Calculated properties

- zinc blende CdTe, Ca substituting for Cd (CaCd): DD-RSH-CAM only stable charge state 0.00 e